Computed values

Calculations on Cs$_5$GdS$_4$ in No. 23 with DFT (PBE) yield a magnetic moment of 0.70 μB/atom.
With r²SCAN+U, we obtain for MnRhF6 in P-1 a volume of 12.0 Å³/atom.
Calculations on BaNiC$_2$ in No. 38 with DFT (r2SCAN) yield a formation energy of -0.10 eV/atom.
With DFT (r2SCAN), we obtain for RhPtBi3Sb in C2/m (no spin) a volume of 26.0 Å³/atom.
Calculations on MgFe$_2$F$_6$ in No. 12 with DFT (PBE) yield a lead of parallel spins over the best other order of -1 meV per magnetic atom.
Calculations on NiVO3 in Cc with r²SCAN+U yield a formation energy of -1.94 eV/atom.
With DFT (r2SCAN), we obtain for BaLaMgTaO$_6$ in No. 82 a volume of 13.1 Å³/atom.
With DFT (r2SCAN), we obtain for TiCoH$_4$ in No. 123 a largest atomic moment of 0.19 μB, a magnetisation of 0.15 T, a size of the spin polarisation at Fermi level of 4 % and a lead of parallel spins over the best other order of 9 meV per magnetic atom.
With DFT (r2SCAN), we obtain for Zr$_2$MnFe$_3$ in No. 166 an anisotropy field in r2SCAN of 1.3 T, a magnetic hardness κ in r2SCAN of 0.85, a bound on the energy product in r2SCAN of 165 kJ/m³ and a magnetisation μ0M in r2SCAN of 0.91 T.
With hybrid DFT (HSE06), we obtain for thallium(I) orthoborate (Tl$_3$BO$_3$) in No. 176 a calculated band gap of 2.06 eV.
With DFT (r2SCAN), we obtain for ordered Hf$_{0.5}$Zr$_{0.5}$O$_2$ in No. 4 a volume of 11.3 Å³/atom.
With DFT (r2SCAN), we obtain for Co$_4$InSe$_4$ in No. 65 a formation energy of -0.21 eV/atom.
Calculations on Pr$_2$Ni$_{17}$ in No. 194 with DFT (r2SCAN) yield a volume of 12.7 Å³/atom.
In experiments on AgGaS2 (I-42d), the density is 4.58 g/cm³. Calculations on chalcopyrite silver gallium sulfide in No. 122 with DFT (r2SCAN) yield a density of 4.66 g/cm³ and an energy above competing phases of -80 meV/atom.
In experiments on Rb2CrO4 (Pnma), the formation enthalpy is -1411 kJ/mol, or -2.089 eV/atom (orthorhombic, 298 K). With DFT (r2SCAN), we obtain for rubidium chromate (Rb$_2$CrO$_4$) in No. 62 a formation energy of -2.15 eV/atom.
Calculations on GdFe$_4$Ga$_2$Al$_6$ in No. 71 with DFT (r2SCAN) yield a formation energy of -0.34 eV/atom.